Simulation summary

Within HSE06, a BaSI(010) slab [C2/m] (9.5 Å thick film) is found to have an EA of 2.50 eV.
Within LDA, an ordered Sn0.25Ge0.75S0.5Se0.5(11-20) slab [R3m] (7.8 Å thick film) is found to have a surface energy of 0.39 J/m2.
Within r²SCAN+D3(BJ), NbMoWSSe5 [Cm] is found to have a crystallographic density D_x of 7.212 g/cm^3, a nearest-neighbor distance averaged over all atoms of 2.495 Å, a lattice constant a of 17.38 Å, a lattice constant b of 3.342 Å, a lattice constant c of 6.620 Å and a conventional-cell β of 106.7 degrees.
ordered CdS0.75Te0.25 [Cm] was studied in PET-OMAD-S+D3(BJ) (machine-learned potential), where its E_f equals -0.54 eV atom⁻¹.